Within r²SCAN+rVV10, a nanosheet of SrPb2O2Cl2 [C2/m] (1-layer slab) is found to have a mean distance to the nearest neighbour of 2.442 Å, a height between the outermost atoms of 3.911 Å, a lattice constant a of 3.894 Å and a lattice constant b of 13.38 Å.
The (001) surface of ScMoO4F [C2/m] (14.8 Å film) was studied in hybrid DFT (HSE06), where its mean distance to the nearest neighbour equals 1.801 Å, its distance between the film's outermost nuclei equals 14.86 Å and its shortest distance between two atoms equals 1.742 Å.
Mg3Y3Zn2Al(10-10) [P-62m] (thickness t = 13.1 Å) was studied in DFT (r2SCAN), where its mean distance to the nearest neighbour equals 2.895 Å, its distance between the film's outermost nuclei equals 11.82 Å and its shortest distance between two atoms equals 2.799 Å.
The (100) surface of CaMgIn [P4/nmm] (13.4 Å film) was studied in DFT (r2SCAN), where its mean distance to the nearest neighbour equals 3.080 Å, its distance between the film's outermost nuclei equals 11.01 Å and its shortest distance between two atoms equals 2.973 Å.
Ir3Co4(11-20) [R-3m] (thickness t = 3.9 Å) was studied in DFT (r2SCAN), where its mean distance to the nearest neighbour equals 2.378 Å, its distance between the film's outermost nuclei equals 2.507 Å and its shortest distance between two atoms equals 2.246 Å.
Ba4InO(001) [I41/a] (thickness t = 13.5 Å) was studied in DFT (r2SCAN), where its mean distance to the nearest neighbour equals 2.705 Å, its distance between the film's outermost nuclei equals 12.05 Å and its shortest distance between two atoms equals 2.483 Å.
Y3Au2Ga(110) [P4/mmm] (thickness t = 10.0 Å) was studied in DFT (r2SCAN), where its mean distance to the nearest neighbour equals 2.988 Å, its distance between the film's outermost nuclei equals 7.718 Å and its shortest distance between two atoms equals 2.930 Å.
V5Pt4Ni(101) [P4/mmm] (thickness t = 5.3 Å) was studied in DFT (r2SCAN), where its mean distance to the nearest neighbour equals 2.426 Å, its distance between the film's outermost nuclei equals 4.323 Å and its shortest distance between two atoms equals 2.280 Å.
Within DFT (r2SCAN), the (001) surface of Ni6Cu5Al [Immm] (10.7 Å film) is found to have a mean distance to the nearest neighbour of 2.442 Å, a distance between the film's outermost nuclei of 8.991 Å and a shortest distance between two atoms of 2.405 Å.
SrSnO3(11-20) [R-3c] (thickness t = 11.5 Å) was studied in hybrid DFT (HSE06), where its mean distance to the nearest neighbour equals 2.102 Å, its distance between the film's outermost nuclei equals 10.69 Å and its shortest distance between two atoms equals 1.940 Å.
Within DFT (r2SCAN), the (100) surface of V5Pd [C2/m] (8.9 Å film) is found to have a mean distance to the nearest neighbour of 2.431 Å, a distance between the film's outermost nuclei of 7.426 Å and a shortest distance between two atoms of 2.188 Å.
The (10-11) surface of Pd2AuSn4 [R-3m] (7.5 Å film) was studied in DFT (r2SCAN), where its mean distance to the nearest neighbour equals 2.701 Å, its distance between the film's outermost nuclei equals 5.598 Å and its shortest distance between two atoms equals 2.644 Å.
Ta2IrAl3(10-10) [P63/mmc] (thickness t = 4.4 Å) was studied in DFT (r2SCAN), where its mean distance to the nearest neighbour equals 2.521 Å, its distance between the film's outermost nuclei equals 3.031 Å and its shortest distance between two atoms equals 2.470 Å.
Ru3Pt2Ni(010) [Cm] (thickness t = 5.4 Å) was studied in DFT (PBEsol) (remark: doubtful), where its mean distance to the nearest neighbour equals 2.510 Å, its distance between the film's outermost nuclei equals 4.030 Å and its shortest distance between two atoms equals 2.416 Å.
Ti3Fe2Ga(110) [P4/mmm] (thickness t = 4.1 Å) was studied in DFT (r2SCAN), where its mean distance to the nearest neighbour equals 2.427 Å, its distance between the film's outermost nuclei equals 2.133 Å and its shortest distance between two atoms equals 2.333 Å.
Within DFT (r2SCAN), ScNiP(010) [Pnma] (thickness t = 3.7 Å) is found to have a mean distance to the nearest neighbour of 2.326 Å, a distance between the film's outermost nuclei of 1.880 Å and a shortest distance between two atoms of 2.225 Å.